Simulation summary

r2SCAN+rVV10 run on Sr3Ir2Sb4 in C2/m finished: ε2^inter(0.5 eV) = 29, ε2^inter(0.75 eV) = 29, ε2^inter(1 eV) = 28, ε2^inter(1.25 eV) = 21, ε2^inter(1.5 eV) = 17, ε2^inter(2 eV) = 12
r2SCAN run on BaSrMgTaO6 in F-43m finished: ε2^inter(0.5 eV) = 7.3, ε2^inter(0.75 eV) = 3.4, ε2^inter(1 eV) = 0.92, ε2^inter(1.25 eV) = 0.59, ε2^inter(1.5 eV) = 0.37, ε2^inter(2 eV) = 0.13
r2SCAN run on La2Pd3Ga4Sn in P-4m2 finished: ε2^inter(0.5 eV) = 62, ε2^inter(0.75 eV) = 46, ε2^inter(1 eV) = 29, ε2^inter(1.25 eV) = 23, ε2^inter(1.5 eV) = 18, ε2^inter(2 eV) = 19
r2SCAN run on SrCa2Pd3Pt6 in R-3m finished: ε2^inter(3 eV) = 9.4, ε2^inter(5 eV) = 4.9
r2SCAN run on VFe6Co in P4/mmm finished: ε2^inter(0.5 eV) = 64, ε2^inter(0.75 eV) = 45, ε2^inter(1 eV) = 29, ε2^inter(1.25 eV) = 30, ε2^inter(1.5 eV) = 31, ε2^inter(2 eV) = 29
r2SCAN run on Zr2Cu3AuAl2 in P3m1 finished: ε2^inter(0.5 eV) = 24, ε2^inter(0.75 eV) = 24, ε2^inter(1 eV) = 17, ε2^inter(1.25 eV) = 19, ε2^inter(1.5 eV) = 21, ε2^inter(2 eV) = 22
r2SCAN run on FeCo in P4mm finished: ε2^inter(0.5 eV) = 36, ε2^inter(0.75 eV) = 24, ε2^inter(1 eV) = 24, ε2^inter(1.25 eV) = 16, ε2^inter(1.5 eV) = 17, ε2^inter(2 eV) = 16
r2SCAN run on Y7In3N2 in Cmmm finished: ε2^inter(0.5 eV) = 27, ε2^inter(0.75 eV) = 14, ε2^inter(1 eV) = 14, ε2^inter(1.25 eV) = 18, ε2^inter(1.5 eV) = 21, ε2^inter(2 eV) = 21